At the PET-OMAD-S (machine-learned potential) level, Al₃Co₂Ag [P4/mmm] shows an elastic constant C44 of 73.81 GPa, a Poisson's ratio (Hill average) of 0.273, a longitudinal speed of sound in a polycrystal of 6.042 km/s, a transverse speed of sound in a polycrystal of 3.375 km/s and an elastic Debye temperature of 478.0 K.
According to SevenNet-l3i5 (machine-learned potential), ZrScY [P3m1] has an elastic constant C44 of 14.74 GPa, a Poisson's ratio (Hill average) of 0.349, a longitudinal speed of sound in a polycrystal of 4.421 km/s, a transverse speed of sound in a polycrystal of 2.131 km/s and an elastic Debye temperature of 239.8 K.
According to GGA-PBEsol, CdAuCuGeTe₄ [I-4] has an elastic constant C44 of 24.97 GPa, a Poisson's ratio (Hill average) of 0.347, a longitudinal speed of sound in a polycrystal of 3.373 km/s, a transverse speed of sound in a polycrystal of 1.633 km/s and an elastic Debye temperature of 177.2 K.
According to SevenNet-0 (machine-learned potential), Ru₃Sb [P6₃/mmc] has an elastic constant C44 of 18.53 GPa, a Poisson's ratio (Hill average) of 0.428, a longitudinal speed of sound in a polycrystal of 4.722 km/s, a transverse speed of sound in a polycrystal of 1.673 km/s and an elastic Debye temperature of 225.9 K.
At the SevenNet-0 (machine-learned potential) level, HgBeGeSe₄ [I-4] shows an elastic constant C44 of 20.91 GPa, a Poisson's ratio (Hill average) of 0.298, a longitudinal speed of sound in a polycrystal of 3.050 km/s, a transverse speed of sound in a polycrystal of 1.635 km/s and an elastic Debye temperature of 185.5 K.
At the PET-OMat-S (machine-learned potential) level, La2PtCuGe2 [P-6m2] shows an elastic constant C44 of 27.95 GPa, a Poisson's ratio (Hill average) of 0.350, a longitudinal speed of sound in a polycrystal of 3.697 km/s, a transverse speed of sound in a polycrystal of 1.775 km/s and an elastic Debye temperature of 209.7 K.
At the EAM (force field) level, Ta2W4Mo [R-3m] shows an elastic constant C44 of 114.7 GPa, a Poisson's ratio (Hill average) of 0.299, a longitudinal speed of sound in a polycrystal of 4.933 km/s, a transverse speed of sound in a polycrystal of 2.644 km/s and an elastic Debye temperature of 346.2 K.
At the PET-OMAD-S (machine-learned potential) level, IrRu₂Ti₃ [P4/mmm] shows an elastic constant C44 of 92.19 GPa, a Poisson's ratio (Hill average) of 0.323, a longitudinal speed of sound in a polycrystal of 5.581 km/s, a transverse speed of sound in a polycrystal of 2.854 km/s and an elastic Debye temperature of 392.4 K.